Calculated properties

Within SevenNet-l3i5 (machine-learned potential), trigonal Ag2GeO4Pb (P-3m1) (remark: without LO-TO splitting) is found to have a highest zone-center phonon of 560 cm-1.